Simulation summary

V$_{3}$Ta$_{3}$Si$_{2}$ (R32, #155) / rev-vdW-DF2 / average DOS within approximately ±0.4 eV of the Fermi level: 1.155 states/eV per atom
CoFe$_{4}$Mn$_{4}$ (I4/mmm, #139) / PET-OMat-S (machine-learned potential) / compression modulus: 171 GPa
(110) Rh$_{5}$ZrSc$_{4}$ surface (P4/mmm, #123), 9.1 Å film / DFT-r2SCAN / electron work function: 4.05 eV
(10$\bar{1}$0) Rh$_{2}$Cr surface (P6$_{3}$/mmc, #194), 9.2 Å film / DFT-r2SCAN (remark: doubtful) / specific surface energy: 2.12 J/m2